First-principles data

Q: What does HSE12s give for the (110) surface of Ba-Zn-Ga compound Ba<sub>5</sub>Zn<sub>4</sub>Ga [P4/mmm, #123] (5.6 Å thick film) (remark: doubtful)?
A: The D(E) averaged from about 0.2 eV below to about 0.2 eV above E<sub>F</sub> is 0.822 states/eV per atom.

Q: What does hybrid DFT (HSE06) give for the (100) surface of ScNbSi (scandium niobium silicide) [I4/mmm, #139] (3.8 Å thick film) (remark: doubtful)?
A: The D(E) averaged from about 0.2 eV below to about 0.2 eV above E<sub>F</sub> is 1.044 states/eV per atom.

Task: estimate the hybrid DFT (HSE06) result for a (100) film of Fe2Co3Ni2 (about 8 Å thick (on the ordered crystal's own axes)).
Answer: D(E) averaged from about 0.2 eV below to about 0.2 eV above E<sub>F</sub> 0.326 states/eV per atom, near-E<sub>F</sub> spin polarization -14.42 % and largest single-site spin moment (m<sub>max</sub>) 3.399 μ_B

Q: What does HSE12s give for the Ca-Y-Pt compound CaYPt<sub>2</sub> [Amm2, #38]?
A: The D(E) averaged from about 0.2 eV below to about 0.2 eV above E<sub>F</sub> is 0.350 states/eV per atom and the average Fermi velocity is 6.383 10⁵ m/s.

Task: estimate the r2SCAN+rVV10 result for the (10-10) surface of Ti-Ta-Al compound TiTaAl [P6<sub>3</sub>/mmc, #194] (11.8 Å thick film).
Answer: D(E) averaged from about 0.2 eV below to about 0.2 eV above E<sub>F</sub> 0.683 states/eV per atom

Q: What does DFT-PBEsol give for the (110) surface of V-Ag compound V<sub>3</sub>Ag<sub>2</sub> [I4/mmm, #139] (8.5 Å thick film)?
A: The D(E) averaged from about 0.2 eV below to about 0.2 eV above E<sub>F</sub> is 0.804 states/eV per atom.

Q: What does DFT (r2SCAN) give for the (001) surface of Ta-W compound Ta<sub>3</sub>W<sub>4</sub> [I4/mmm, #139] (11.3 Å thick film)?
A: The D(E) averaged from about 0.2 eV below to about 0.2 eV above E<sub>F</sub> is 0.911 states/eV per atom.

Q: What does vdW-DF2 give for the (100) surface of GeSiC [I4<sub>1</sub>md, #109] (10.0 Å thick film)?
A: The D(E) averaged from about 0.2 eV below to about 0.2 eV above E<sub>F</sub> is 0.276 states/eV per atom.